We ran MACE-MPA-0+D3(BJ) (machine-learned potential) on the (110) surface plane of zincblende hafnium carbide (t_film = 7.1 Å) and found that its surface energy is 2.27 J/m2. Experiment gives HfC (phase not stated) a mean surface energy of 1.825 J/m² (1773 K, multiphase equilibrium).

We ran GGA-PBEsol on the (101̄0) surface plane of Zr₃CN₂ (space group P3̄m1, #164) (t_film = 5.6 Å) and found that its surface energy is 2.98 J/m2.

When the (110) surface plane of CdMn₂Si (space group P4/mmm, #123) (t_film = 5.8 Å) is calculated with GGA-PBEsol, the surface energy is 1.60 J/m2.

When the (112̄0) surface plane of L11 CuNi (t_film = 6.2 Å) is calculated with GGA-PBEsol, the surface energy is 2.35 J/m2.